crystal & system & theory & result \\
\hline
homogeneous gas reaction in which Rh(CH2CHCH2)3 and SiH2I2 swap ligands to yield Rh(CH2CHCH2)2I and SiH2ICH2CHCH2 & - & ωB97X-D3(BJ) & r_Rh–I (new bond in product 1) 2.64 Å; MBO(Rh–I) for the new bond in the first product 0.83; partial atomic charge (Hirshfeld) on Rh in product 1 0.30 e; newly formed Si–C bond distance in product 2 1.87 Å; Mayer's bond order for the new silicon-carbon bond in the second-listed product 1.06; charge on the silicon centre in the second product by Hirshfeld partitioning 0.29 e \\
gas-phase protolysis Rh(EtCp)(CO)2 + HI → RhI(CO)2 + EtCpH & EtCpH: 1-ethylcyclopentadiene & ωB97X-D3(BJ) & r_Rh–I (new bond in product 1) 2.53 Å; MBO(Rh–I) for the new bond in the first product 0.92; partial atomic charge (Hirshfeld) on Rh in product 1 0.21 e; newly formed H–C bond distance in product 2 1.11 Å; Mayer's bond order for the new hydrogen-carbon bond in the second-listed product 0.92 \\
gas-phase protolysis Rh(acac)3 + HI → Rh(acac)2I + Hacac & Hacac: acetylacetone (enol), acac: acetylacetonate & ωB97X-D3(BJ) & r_Rh–I (new bond in product 1) 2.50 Å; MBO(Rh–I) for the new bond in the first product 1.16; partial atomic charge (Hirshfeld) on Rh in product 1 0.48 e; newly formed H–O bond distance in product 2 1.01 Å; Mayer's bond order for the new hydrogen-oxygen bond in the second-listed product 0.86 \\
the gas-phase protolysis RhCl(PF3)2 + HI → RhI(PF3)2 + HCl & - & ωB97X-D3(BJ) & r_Rh–I (new bond in product 1) 2.54 Å; MBO(Rh–I) for the new bond in the first product 0.95; partial atomic charge (Hirshfeld) on Rh in product 1 0.08 e; newly formed H–Cl bond distance in product 2 1.28 Å; Mayer's bond order for the new hydrogen-chlorine bond in the second-listed product 0.99 \\